Simulation summary

Task: estimate the rev-vdW-DF2 result for TiF₄ adsorbed on Al-terminated Al₃Ti(110) precovered with 15.0 F per nm² (simulation cell of 1.4 nm² in the surface plane) (remark: the surface itself rearranges; an adsorbed state may be short-lived; the layer has a lower arrangement that the search missed; may include a further rebuilding of the surface).
Answer: longest Ti–F bond in the adsorbed species 1.77 Å